| formula | system | theory | remark | result |
|---|---|---|---|---|
| InGaZnO₄ in a low-density amorphous state at 4.75 g/cm³ | In atom (neighbours O at 2.12, 2.13, 2.27 and 2.28 Å; nearest metal Ga at 3.02 Å; 3.41 Å from the defect) with the most spin in its sphere at an O vacancy holding one H (charge 0; as H on metal; the missing O was bonded to 2 In and 1 Ga; nearest metals Ga at 1.7 Å, In at 2.7 Å, Zn at 3.3 Å, Ga at 3.3 Å and In at 3.4 Å) | DFT-r2SCAN | a learned potential made the glass | net s spin on the atom (in its PAW sphere) 0.221 electrons; net p spin on the atom (in its PAW sphere) 0.102 electrons; net d spin on the atom (in its PAW sphere) -0.003 electrons |
| non-crystalline In–Ga–Zn oxide with [In]:[Ga]:[Zn] = 1:3:6 | Ga atom (neighbours O at 1.83, 1.85 and 1.87 Å; nearest metal Zn at 3.01 Å; 1.8 Å from the defect) with the most spin in its sphere at an O vacancy (charge +1; the missing O was bonded to 1 Ga and 3 Zn; nearest metals Zn at 1.8 Å, Ga at 1.8 Å, Zn at 2.4 Å, Zn at 2.7 Å and Zn at 3.3 Å) | LAK on r2SCAN geometries | a learned potential made the glass; this form is never the stable one in HSE06 | net s spin on the atom (in its PAW sphere) 0.076 electrons; net p spin on the atom (in its PAW sphere) 0.093 electrons; net d spin on the atom (in its PAW sphere) 0.006 electrons |
| amorphous In-Ga oxide (In:Ga = 1:5) | Ga atom (neighbours O at 1.80, 1.82, 1.85 and 1.90 Å; nearest metal Ga at 3.00 Å; 3.07 Å from the defect) at interstitial H (charge 0; as unbonded H; nearest metals Ga at 2.2 Å, Ga at 2.9 Å, Ga at 3.0 Å, Ga at 3.1 Å and Ga at 3.1 Å) | DFT-r2SCAN | a learned potential made the glass; this form is never the stable one in HSE06 | net s spin on the atom (in its PAW sphere) -0.001 electrons; net p spin on the atom (in its PAW sphere) -0.001 electrons; net d spin on the atom (in its PAW sphere) 0.000 electrons |
| amorphous gallium zinc oxide with an atomic Ga:Zn ratio of 1:1 | O atom (neighbours Ga at 1.87 Å (which has 5 O), Zn at 1.92 Å (4 O), Zn at 1.95 Å (4 O); 5.95 Å from the defect) at an O vacancy holding one H (charge 0; as H on metal; the missing O was bonded to 2 Ga and 1 Zn; nearest metals Zn at 1.8 Å, Ga at 1.9 Å, Zn at 2.5 Å, Ga at 2.8 Å and Ga at 3.3 Å) | LAK on r2SCAN geometries | a learned potential made the glass; this form is never the stable one in HSE06 | net s spin on the atom (in its PAW sphere) 0.009 electrons; net p spin on the atom (in its PAW sphere) 0.067 electrons |
| amorphous indium zinc oxide with an atomic In:Zn ratio of 1:5 | In atom (neighbours O at 2.06, 2.13, 2.18, 2.18 and 2.19 Å; nearest metal Zn at 2.94 Å; 4.95 Å from the defect) at an O vacancy (charge +1; the missing O was bonded to 1 In and 3 Zn; nearest metals Zn at 1.3 Å, Zn at 1.7 Å, Zn at 2.3 Å, In at 2.6 Å and Zn at 3.3 Å) | LAK on r2SCAN geometries | a learned potential made the glass; it may ionize in a larger cell; this form is never the stable one in HSE06 | net s spin on the atom (in its PAW sphere) 0.003 electrons; net p spin on the atom (in its PAW sphere) 0.002 electrons; net d spin on the atom (in its PAW sphere) 0.001 electrons |
| amorphous In-Ga-Zn oxide (In:Ga:Zn = 1:1:4) | H atom (neighbours Zn at 1.83 Å (which has 4 O), Zn at 2.09 Å (4 O); nearest O at 2.21 and 2.30 Å) with the most spin in its sphere at interstitial H (charge 0; as H on metal; nearest metals Zn at 1.8 Å, Zn at 2.1 Å, Ga at 2.4 Å, Zn at 2.4 Å and Zn at 2.9 Å) | LAK on r2SCAN geometries | a learned potential made the glass; this form is never the stable one in HSE06 | net s spin on the atom (in its PAW sphere) 0.254 electrons |
| non-crystalline In–Ga–Zn oxide with [In]:[Ga]:[Zn] = 1:3:2 | Ga atom (neighbours O at 1.83, 1.85 and 1.86 Å; nearest metal Ga at 3.02 Å; 1.81 Å from the defect) at an O vacancy (charge +1; the missing O was bonded to 2 Ga and 1 Zn; nearest metals Ga at 1.8 Å, Ga at 1.9 Å, Zn at 2.7 Å, Ga at 3.5 Å and Zn at 3.6 Å) | DFT-r2SCAN | a learned potential made the glass; this form is never the stable one in HSE06 | net s spin on the atom (in its PAW sphere) 0.044 electrons; net p spin on the atom (in its PAW sphere) 0.075 electrons; net d spin on the atom (in its PAW sphere) 0.012 electrons |
| non-crystalline In–Ga–Zn oxide with [In]:[Ga]:[Zn] = 2:3:1 | Zn atom (neighbours O at 1.93, 1.95, 1.95 and 2.29 Å; H at 1.75 Å; nearest metal Ga at 2.88 Å; 1.75 Å from the defect) at interstitial H (charge 0; as H on metal; nearest metals Zn at 1.8 Å, Ga at 2.2 Å, In at 2.5 Å, Ga at 3.2 Å and Ga at 3.4 Å) | LAK on r2SCAN geometries | a learned potential made the glass; the structure isn't a minimum in HSE06; this form is never the stable one in HSE06 | net s spin on the atom (in its PAW sphere) -0.009 electrons; net p spin on the atom (in its PAW sphere) -0.001 electrons; net d spin on the atom (in its PAW sphere) 0.050 electrons |